Computed values

r2SCAN (VASP) gives Mn_In at the (111) intrinsic stacking fault in cubic indium arsenide (InAs) (F-43m) (charge -1) a Bader charge on Mn at the site closest to the fault plane of 1.0 e, a distance from Mn on the site closest to the fault plane to its nearest As neighbor of 2.547 Å, a distance of the Mn atom from its nominal position when occupying the site nearest the fault plane of 0.01 Å, a manganese Bader net charge away from the fault (bulk-like site) of 0.9 e, a distance from Mn to its nearest As neighbor in the bulk-like region far from the fault of 2.539 Å and a distance of the Mn atom from its ideal site in the bulk-like region far from the fault of 0.02 Å.
PBE0-D3(BJ)//ωB97X-D3(BJ) gives the gas-phase silylation Pt(CH3)3Cp + SiH4 → Pt(SiH3)(CH3)2Cp + CH4 (remark: not checked against measurements) a ΔH_r(T = 298 K) of -127.5 kJ mol⁻¹.
hybrid DFT (HSE06) gives the La(Zr)-Y(Zr) associate in tetragonal ZrSiO4 (I41/amd) (in its lowest form at each charge) (remark: the supercell may bias an open shell's anisotropy; not checked against measurements) a formation energy sensitivity to equibiaxial tensile strain in the (001) plane for the defect with charge 0, ∂E_form/∂ε of -392 meV/%, a lowest slope of formation energy vs. tensile strain among defect orientations, uniaxial stress along [100], charge 0 of -188 meV/% and a strain derivative of the defect formation energy for uniaxial stress along [100] (tensile strain positive), charge state 0, maximum over defect orientations of -186 meV/%.
PBEsol on r2SCAN geometries gives an extra Ti atom in amorphous Zr41Si11N48 (relaxed from the largest voids, mean over sites) (remark: not checked against measurements; a learned potential made the glass; an estimate, as the glass settled further at some sites) a solution energy relative to bulk Ti of -0.98 eV.